| Formula | System | Functional | Remark | Energy of the transition state relative to the gas-phase reactant [eV] |
|---|---|---|---|---|
| CH3OH* → CH2OH* + H* on Mo(321) already carrying 6.3 × 10¹⁴ Br adatoms/cm² | 1.11 nm² cell | optB88-vdW//rev-vdW-DF2 | the same calculation in rev-vdW-DF2 missed its lab check on clean surfaces' barriers; the layer rearranges into a higher form than its reference, and a lower one may exist; any barrier to entering the layer is left out | 0.33 |
| the reaction chd* → cyclo[CH2CHCHCHCHCH]* + H* on Ru(0001) precovered with 5.9 Cl per nm² | 1.02 nm² cell, chd: 1,3-cyclohexadiene | optB88-vdW//rev-vdW-DF2 | the same calculation in rev-vdW-DF2 missed its lab check on clean surfaces' barriers; any barrier to entering the layer is left out | -0.89 |